DFT results

Within G0W0 from r2SCAN, Bi6MoO9Cl6 (C2/m) is found to have a quasi-particle gap from single-shot GW of 2.21 eV.

CsSi3BP4 (P2_1/m) was studied in G0W0 from r2SCAN, where its quasi-particle gap from single-shot GW equals 2.51 eV.

Within G0W0 from r2SCAN, KNaLiBiO4 (P2/c) (against: water) is found to have a quasi-particle gap from single-shot GW of 3.48 eV.

Within G0W0 from r2SCAN, LiZnSnSbO6 (R3) is found to have a quasi-particle gap from single-shot GW of 4.49 eV.

Within G0W0 from r2SCAN, Li2BiTaO6 (R3) is found to have a quasi-particle gap from single-shot GW of 3.14 eV.

Sr4Nd4Ga3AlO16 (C2) (against: CdTe) was studied in G0W0 from r2SCAN (remark: 4f levels left out), where its quasi-particle gap from single-shot GW equals 5.88 eV.

Within G0W0 from r2SCAN, BaTe3O9 (P2_1/m) is found to have a quasi-particle gap from single-shot GW of 3.84 eV.

Ba2NdSbO6 (R-3) was studied in G0W0 from r2SCAN (remark: 4f levels left out), where its quasi-particle gap from single-shot GW equals 6.33 eV.